DFT results

r2SCAN+rVV10 gives SnHg2Se4 [#82] (remark: without LO-TO splitting) an ω_max(Γ) of 237 cm⁻¹.
HSE06 + spin-orbit coupling predicts that AgCuIn2Te4 [I-42m] has a thermoelectric power of the undoped crystal parallel to the a axis at 300 K of -615 μV/K, a thermoelectric power of the undoped crystal parallel to the a axis at 600 K of -315 μV/K, a thermoelectric power of the undoped crystal parallel to the a axis at 900 K of -222 μV/K, an undoped c-axis Seebeck coefficient at 300 K of -599 μV/K, an undoped c-axis Seebeck coefficient at 600 K of -292 μV/K and an undoped c-axis Seebeck coefficient at 900 K of -192 μV/K.
r2SCAN + spin-orbit coupling gives hole transport in 4H-SiC a S (600 K, doping 1e+18 cm⁻³) of 696 μV/K and a S (600 K, doping 1e+19 cm⁻³) of 498 μV/K.
r2SCAN and r2SCAN+rVV10 gives ErNa3Cl6 [#14] an electronic contribution to the dielectric constant of 2.69, an index of refraction (n) of 1.64, a linear birefringence of 0.009, a sub-bandgap reflectance of 0.059, an electronic contribution to the polarizability of 20.7 Å³ per formula unit and a highest LO frequency of the IR-active modes of 301 cm⁻¹.